CaMgAsI (space group Pmm2, #25), +2% biaxial strain in the (001) plane by PET-OMat-S+D3(BJ) (machine-learned potential) → lowest optical phonon at the zone centre (negative if imaginary) 39.03 cm⁻¹
ordered Si0.5Sn0.5 (space group P63mc, #186), -1% uniaxial strain along [1-100] by GFN1-xTB (tight binding) → lowest optical phonon at the zone centre (negative if imaginary) 24.61 cm⁻¹
HfNiGe (space group F-43m, #216), +2% biaxial strain in the (001) plane by MACE-MPA-0+D3(BJ) (machine-learned potential) → lowest optical phonon at the zone centre (negative if imaginary) 172.6 cm⁻¹
TaTeSe, sheet by GGA-PBEsol → lowest optical phonon at the zone centre (negative if imaginary) -74.19 cm⁻¹
cuprous oxide (Cu2O) (space group Pn-3m, #224), +6.75% shear strain between [001] and [110] by GGA-PBE → lowest optical phonon at the zone centre (negative if imaginary) 68.77 cm⁻¹
LiPbSi (space group P63/mmc) by DFT-LDA → lowest optical phonon at the zone centre (negative if imaginary) 44.98 cm⁻¹
gallium selenide (GaSe), two-dimensional (2D) nanosheet, +1% biaxial strain in its plane by r²SCAN → lowest optical phonon at the zone centre (negative if imaginary) 58.32 cm⁻¹
SrSiSb2 (space group P3m1, #156) by MACE-MPA-0 (machine-learned potential) (remark: doubtful: it relaxed to a cell whose proportions differ from the given one's by over 8%) → lowest optical phonon at the zone centre (negative if imaginary) 12.22 cm⁻¹
ordered Zn0.5Cd0.5Te (space group P-4m2, #115), +1.2% biaxial strain in the (001) plane by PET-OMat-S (machine-learned potential) → lowest optical phonon at the zone centre (negative if imaginary) 43.71 cm⁻¹
TiMoCN (space group R3m, #160) by MACE-MPA-0 (machine-learned potential) → lowest optical phonon at the zone centre (negative if imaginary) 55.40 cm⁻¹
SrHfSb2Te2 (space group P4mm, #99), -2.25% biaxial strain in the (100) plane by PET-OMAD-S+D3(BJ) (machine-learned potential) → lowest optical phonon at the zone centre (negative if imaginary) 59.53 cm⁻¹
YScInN3 (space group Imm2, #44) by PET-MAD-S 1.6+D3(BJ) (machine-learned potential) → lowest optical phonon at the zone centre (negative if imaginary) 131.4 cm⁻¹
SrZnSi2O6 (space group C2/c) by SevenNet-0 (machine-learned potential) → lowest optical phonon at the zone centre (negative if imaginary) 65.60 cm⁻¹
TlGaSSe (space group P4/mmm, #123) by GGA-PBE → lowest optical phonon at the zone centre (negative if imaginary) -121.5 cm⁻¹
Cu2NiSn (space group Pm, #6) by PET-OMat-S (machine-learned potential) → lowest optical phonon at the zone centre (negative if imaginary) 91.30 cm⁻¹
BaAlGe (space group P-6m2, #187), +1.5% biaxial strain in the (0001) plane by GGA-PBEsol → lowest optical phonon at the zone centre (negative if imaginary) 45.84 cm⁻¹